formula	space group	case	functional	result
LiYCo₆O₈	R3, #146	-	PBE+U	magnetic moment per atom 0.0 μB/atom
ordered InSe₀.₅S₀.₅	P6̄m2, #187	P6̄m2 ordering, 0% unlike pairs	PBE+D3(BJ)	calculated band gap 0.5 eV
ordered ZnSe₀.₅S₀.₅	P3m1, #156	P3m1 ordering, 12% unlike pairs	PBEsol	total energy with respect to the P3m1 configuration with 25% unlike-atom pairs -0.194 meV/atom
Ba₂ZrTiO₆	Pmm2, #25	(001) in-plane biaxial strain of -0.75%	PBE	E(ε) − E(0) 1.644 meV/atom; ⟨σ∥⟩ (tension positive) -2.276 GPa